Simulation summary

According to unimolecular rate theory on ωB97M-V//PBE0-D3(BJ), gaseous SiH3N(C(CH3)(NCH(CH3)2))(CH(CH3)2) (10 Pa in 100 Pa of N2) (remark: this method missed its lab check on main-group rates; faster routes may be missing) has a log10(k_max / s⁻¹) for total one-step unimolecular decomposition at 100 °C, with k_max an upper bound of -17.8, a log10(k_max / s⁻¹) for total one-step unimolecular decomposition at 200 °C, with k_max an upper bound of -10.1, a log10(k_max / s⁻¹) for total one-step unimolecular decomposition at 300 °C, with k_max an upper bound of -5.0, a log10(k_max / s⁻¹) for total one-step unimolecular decomposition at 400 °C, with k_max an upper bound of -1.5 and a lower-limit temperature for total one-step unimolecular decomposition at 0.01 s⁻¹ of 380 °C.
At the unimolecular rate theory on ωB97M(2)//PBE0-D3(BJ) level, gaseous cyclo[C(CH2CH3)(SiI3)CHCHCHCH] (10 Pa partial pressure, N2 buffer gas at 100 Pa) (remark: the same calculation in ωB97M-V missed its lab check on main-group rates; faster routes may be missing) shows a log10(k_max / s⁻¹) for total one-step unimolecular decomposition at 100 °C, with k_max an upper bound of -18.9, a log10(k_max / s⁻¹) for total one-step unimolecular decomposition at 200 °C, with k_max an upper bound of -10.5, a log10(k_max / s⁻¹) for total one-step unimolecular decomposition at 300 °C, with k_max an upper bound of -5.0, a log10(k_max / s⁻¹) for total one-step unimolecular decomposition at 400 °C, with k_max an upper bound of -1.2 and a lower-limit temperature for total one-step unimolecular decomposition at 0.01 s⁻¹ of 375 °C.
According to unimolecular rate theory on PBE0-D3(BJ), gaseous BH2OC(CH3)(CHC(CH3)(O)) (10 Pa partial pressure, N2 buffer gas at 100 Pa) (remark: the same calculation in ωB97M-V missed its lab check on main-group rates; faster routes may be missing) has a log10(k_max / s⁻¹) for total one-step unimolecular decomposition at 100 °C, with k_max an upper bound of -16.0, a log10(k_max / s⁻¹) for total one-step unimolecular decomposition at 200 °C, with k_max an upper bound of -9.1, a log10(k_max / s⁻¹) for total one-step unimolecular decomposition at 300 °C, with k_max an upper bound of -4.6, a log10(k_max / s⁻¹) for total one-step unimolecular decomposition at 400 °C, with k_max an upper bound of -1.4 and a lower-limit temperature for total one-step unimolecular decomposition at 0.01 s⁻¹ of 380 °C.
According to unimolecular rate theory on CCSD(T)//PBE0-D3(BJ), gaseous TiI3 (10 Pa partial pressure, N2 buffer gas at 100 Pa) (remark: the same calculation in ωB97M-V missed its lab check on main-group rates) has a log10(k_max / s⁻¹) for total one-step unimolecular decomposition at 100 °C, with k_max an upper bound of -26.0, a log10(k_max / s⁻¹) for total one-step unimolecular decomposition at 200 °C, with k_max an upper bound of -18.0, a log10(k_max / s⁻¹) for total one-step unimolecular decomposition at 300 °C, with k_max an upper bound of -12.8, a log10(k_max / s⁻¹) for total one-step unimolecular decomposition at 400 °C, with k_max an upper bound of -9.3 and a lower-limit temperature for total one-step unimolecular decomposition at 0.01 s⁻¹ of 795 °C.